Simulation summary

Ba2BiCrO6 (barium bismuth chromium oxide) (Fm-3m) by r2SCAN+rVV10 (remark: the magnetic order is undecided) -> magnetic moment per atom 0.00 Bohr magnetons per atom